Computed values

When one N2 molecule in GeO2 (amorphous) (at one cell's bottleneck, in a ring of 11 Ge and 11 O atoms, centred 1.72 Å from the nearest atom of the undisturbed glass, closest contact N to O 2.57 Å) is calculated with r2SCAN+rVV10 (remark: a learned potential made the glass; the top is approximate, as no saddle converged), the jump distance is 4.5 Å, the maximum displacement of any glass atom between the initial and final states of the hop is 1.0 Å, the ETS − E(shallower site) for that single hop at coarser settings is 0.43 eV and the energy barrier for that single jump from its lower-energy side at coarser settings is 0.99 eV. When an extra Ir atom in amorphous TiSi2O6 (charge +3, mean over cells' lowest sites) is calculated with DFT-r2SCAN (remark: this method missed its lab check; a learned potential made the glass), the distance between Ir and the closest atom is 1.99 Å. We ran r2SCAN with HSE06 band edges + a polaron self-interaction correction on a Sr atom occupying an Al lattice site in ordered Ga0.125Al0.875N (No. 8) (ordered alloy, 2a site coordinated by 4 N at an average distance of 1.90 Å, under the growth conditions most favorable for this defect, Δμ_Sr = -1.28 eV and Δμ_Al = -2.23 eV relative to the elemental phases) (remark: not converged with the cell's size; not checked against measurements) and found that its defect formation energy ΔHD,q (q = 0, EF = EV) is 4.87 eV. We ran B3LYP-D4/C-PCM on the aqueous cleavage of the Si-O bond of SiF-O at a bridgehead of the cage Si(OSiH2O)3SiH (a cluster model of SiO2) by H3PO4 (1 M etchant, 3 more waters treated explicitly, associative channel) (remark: this method missed its lab check) and found that its free energy difference at 25 °C between the two points that fix the ωB97M-V barrier (upper minus lower) is 52.2 kJ/mol. We ran DFT-PBEsol on wurtzite ZnS doped with 25% Mg on the cation sites (stress-free, Zn36Mg12S48 SQS supercell, one configuration) (remark: not checked against measurements) and found that its piezoelectrically stiffened longitudinal sound velocity along the c axis is 5.96 km/s. When an O atom (bonded to 1 In and 2 Ga; 2.87 Å from the defect) at an O vacancy holding one H (charge +1; as H on metal; the missing O was bonded to 1 In, 1 Ga and 1 Zn; nearest metals Ga at 1.9 Å, In at 2.1 Å, Zn at 2.2 Å, Ga at 3.5 Å and Zn at 3.6 Å) in In-Ga-Zn oxide (amorphous, 1:4:1 metal atomic ratio) is calculated with DFT-r2SCAN (remark: not checked against measurements; a learned potential made the glass; without the cell's charged background, about 0.2 eV higher per unit of positive charge; with the core hole its sign may differ), the initial-state O 1s core-level binding energy shift relative to the O average in the defect-free film is 0.29 eV and the defect-induced initial-state shift in the O 1s binding energy of the same atom is 0.16 eV. We ran DFT-r2SCAN on a Zn atom (bonded to 4 O; 3.09 Å from the defect) at an O vacancy (charge +2; the missing O was bonded to 2 In and 2 Zn; nearest metals In at 2.3 Å, In at 2.6 Å, Zn at 2.7 Å, Zn at 3.0 Å and Zn at 3.1 Å) in In-Ga-Zn oxide (amorphous, 2:1:3 metal atomic ratio) (remark: not checked against measurements; a learned potential made the glass; without the cell's charged background, about 0.2 eV higher per unit of positive charge; with the core hole its sign may differ) and found that its initial-state Zn 1s core-level binding energy shift relative to the Zn average in the defect-free film is 0.46 eV and its defect-induced initial-state shift in the Zn 1s binding energy of the same atom is 0.24 eV. We ran ωB97M-V/SMD//B3LYP-D4 on TS2 for aqueous cleavage of the In-O bond of InCl2(H2O)-OIn(OH)2(H2O) (In2O3 cluster model) by H2O2 with its O-O bond intact (3 further explicit waters, etchant at 1 mol/L, a path on which the metal first binds the new group; at this point: H transfer) and found that its In-O Wiberg bond order (bond to the leaving group) is 0.36, its charge of the central In in Knizia's intrinsic atomic orbital scheme is 1.30 e and its IAO-derived partial atomic charge on the O being displaced is -0.90 e. When an O atom (bonded to 4 Zn; 3.92 Å from the defect) at interstitial H (charge +1; as a hydroxyl; nearest metals Zn at 2.3 Å, Zn at 2.5 Å, Zn at 2.5 Å, In at 2.6 Å and Zn at 2.7 Å) in amorphous In-Zn mixed oxide with a molar In-to-Zn ratio of 1:2 is calculated with DFT-r2SCAN (remark: such values missed their lab check; a learned potential made the glass), the ¹⁷O QCC (C_Q) is 1.25 MHz and the electric field gradient asymmetry parameter is 0.78. When adsorbed SiH3Cl on the Si-terminated (10-12) surface of NbSi2 at a preadsorbed Si coverage of 13.7 atoms nm⁻² (periodic surface cell of 1.53 square nanometres) is calculated with r2SCAN+rVV10//rev-vdW-DF2 (remark: the same calculation in rev-vdW-DF2 missed its lab check on clean surfaces; the layer has a lower arrangement that the search missed), the binding energy to the surface (negative if bound) is -0.38 eV. We ran DFT-r2SCAN on one fluorine atom introduced into the amorphous Ta50C25N25 structure (averaged over structural models, ZPE neglected) (remark: not checked against measurements; a site's energy may be too low, if the glass itself settled; a most stable site has a host atom moved to another place, and a lower one may have been missed; the glass itself settled at a site, which makes this unsure; a learned potential made the glass) and found that its incorporation energy per atom at the most stable site (F2 gas reference) is -3.90 eV. When H3PO4 attack on a SiF3-OSi(OH)3 cluster representing SiO2 with Si–O bond rupture in aqueous medium (1 extra explicit H2O, etchant concentration 1 mol/L, stepwise via adduct) is calculated with ωB97M-V/SMD//B3LYP-D4 (remark: this method missed its lab check; no saddle was found, so a constrained structure stands in for it), the Gibbs free energy of the first transition state (Si-O bond formation) relative to the separated reactants at 25 °C is 17.5 kJ/mol. When interstitial H near the interface of SiO2 on the polar faces of 4H-SiC (model 3) (5.0 Å into the amorphous SiO2 from interface 1, the Si face, (0001), of 4H-SiC against SiO2, bonded to 1 O at charge +1, bonded to 1 Si at charge -1) is calculated with DFT-HSE06 (remark: one site in one model; this method missed its lab check), the disproportionation energy U_eff for 2 D^q → D^(q+1) + D^(q−1), q = 0 is -1.16 eV. We ran r2SCAN on HSE06 geometries on a pair made of a N atom occupying an O lattice site and a Ti atom occupying a Zr lattice site in monoclinic zirconium dioxide (No. 14) (charge 0, spin 1/2, on the O site with 3 Zr at a mean 2.09 Å, about C1 symmetry, nucleus: O with 1 Ti at 1.86 Å and 2 Zr at 2.15 to 2.22 Å, 2.66 Å from the atom with the most spin) (remark: this charge is never the stable one; in a test radical the isotropic part was over 25% off the all-electron value) and found that its isotropic part of the ¹⁷O hyperfine tensor is -16.2 MHz and its anisotropic ¹⁷O hyperfine coupling constant b (A∥ = a + 2b) is -10.2 MHz. We ran r2SCAN+rVV10 on an MFM capacitor at 0 V (ferroelectric: tetragonal P4mm KNbO3 (001), both electrodes: Au (001)) (16 cation planes thick, ending in NbO2 below and KO above, fcc Au strained to fit the film, abrupt single-domain model, polarized toward the top interface, planes counted from the interface that the polarization points away from) (remark: not checked against measurements) and found that its out-of-plane polar cation–anion displacement in cation layer 7 is 0.19 Å, its out-of-plane polar cation–anion displacement in cation layer 8 is 0.15 Å, its out-of-plane polar cation–anion displacement in cation layer 9 is 0.19 Å, its out-of-plane polar cation–anion displacement in cation layer 10 is 0.15 Å, its out-of-plane polar cation–anion displacement in cation layer 11 is 0.19 Å and its out-of-plane polar cation–anion displacement in cation layer 12 is 0.15 Å. We ran transition-state theory on rev-vdW-DF2 with r2SCAN+rVV10's prefactor on an isolated Cl atom on a single MoTe2 layer (remark: the same calculation in r2SCAN+rVV10 missed its lab check on barriers; only a scale, as the barrier is under 3 kT) and found that its Γ_hop per path in the easiest direction at 25 °C is 7.6e+11 s⁻¹, its Γ_hop per path in the easiest direction at 100 °C is 9.1e+11 s⁻¹, its Γ_hop per path in the easiest direction at 250 °C is 1.1e+12 s⁻¹ and its Γ_hop per path in the easiest direction at 400 °C is 1.3e+12 s⁻¹.